Computed values

Calculations on orthorhombic Rb6Cu3MnTa2Se4S8 (Fddd) with r2SCAN meta-GGA yield a formation energy from the elements of -1.14 eV atom⁻¹. Calculations on trigonal YIr2O6 (P-31m) with r2SCAN meta-GGA yield a maximum local magnetic moment of 0.63 μ_B, a μ_0M_s of 0.00 T and an energy advantage of parallel spin alignment over the best alternative arrangement of -9 meV per magnetic atom. Calculations on the (001) surface of RaBa3SrO(O2)4 (P4/nmm) with r2SCAN meta-GGA yield a semilocal ionisation potential IP = E_vac − E_V of 4.60 eV and a semilocal electron affinity χ = E_vac − E_C of 1.87 eV. Calculations on monoclinic TcSi22O44(PO4) (C2) with HSE06 hybrid DFT yield a calculated electronic band gap of 3.28 eV. With r2SCAN meta-GGA, we obtain for hexagonal HgAl8B14 (P-6m2) an atomic volume of 9.4 Å³ per atom. With r2SCAN meta-GGA, we obtain for monoclinic TmCu3I3Cl3 (C2/m) a K_0 of 13 GPa. With r2SCAN meta-GGA, we obtain for Fe2Pd5 (C2/c) a shear modulus G of 50 GPa and a Young's modulus (Y) of 138 GPa. Calculations on SrCaNi3 (P-3m1) with r2SCAN+rVV10 (remark: the magnetic order is undecided) yield a magnetic moment of 0.10 Bohr magnetons per atom. With r2SCAN meta-GGA, we obtain for hexagonal Nb4Al2C3 (P63/mmc) a magnetic moment of 0.00 Bohr magnetons per atom. With r2SCAN meta-GGA, we obtain for rhombohedral Ca3Pt2 (R-3) an atomic volume of 25.0 Å³ per atom. With r2SCAN meta-GGA, we obtain for K3PtO4 (I4/mmm) a ρ of 4.45 g/cm3, a formation energy ΔE_cp relative to the most competing phases of -15 meV/atom and an E_coh of 3.68 eV atom⁻¹. With r2SCAN+U, we obtain for triclinic Ba7BiCu4Ir4O24 (P1) (remark: the magnetic order is undecided) a maximum local magnetic moment of 1.11 μ_B, a μ_0M_s of 0.00 T and an energy advantage of parallel spin alignment over the best alternative arrangement of -8 meV per magnetic atom.